Calculated properties

Compound, Space group, Case, Functional, a-axis length [Å], Lattice parameter b [Å], c lattice constant [Å], Average nearest-neighbor distance at the 15-coordinate dopant site [Å], Lattice volume change on a per-atom basis [%]
orthorhombic ZrPdSi, No. 62, "Hf_{Zr} defect, substituted fraction x = 1/8", r²SCAN, 6.635, 3.887, 7.613, 3.057, -0.303